Simulation summary

* La7 Sb1 (#225): r²SCAN unscreened free-carrier plasma energy ħω_p 3.11 eV, lowest-energy plasmon 10.01 eV, plasmonic quality factor −ε$_1$/ε$_2$ at 633 nm 0.81, solar absorptance at zero transmittance 25 %, visible light transmittance of a 10 nm film 24 %, mean imaginary part of the interband dielectric function from 800 to 2500 nm 73
* Ag2 Pd4 Pt5 (#12): r²SCAN unscreened free-carrier plasma energy ħω_p 4.35 eV, minimum unscreened plasma energy over polarizations 2.99 eV, plasmonic quality factor −ε$_1$/ε$_2$ at 633 nm 0.79, solar absorptance at zero transmittance 26 %, visible light transmittance of a 10 nm film 21 %, spectral width of the indefinite-permittivity range 0.00 eV
* Ga5 La1 Pt2 (#71): r²SCAN unscreened free-carrier plasma energy ħω_p 5.04 eV, minimum unscreened plasma energy over polarizations 4.13 eV, lowest-energy plasmon 13.86 eV, plasmonic quality factor −ε$_1$/ε$_2$ at 633 nm 0.08, solar absorptance at zero transmittance 39 %, visible light transmittance of a 10 nm film 19 %
* Ni5 Sc6 Sn1 (#65): r²SCAN unscreened free-carrier plasma energy ħω_p 4.32 eV, minimum unscreened plasma energy over polarizations 4.03 eV, lowest-energy plasmon 13.74 eV, solar absorptance at zero transmittance 44 %, visible light transmittance of a 10 nm film 39 %, spectral width of the indefinite-permittivity range 0.00 eV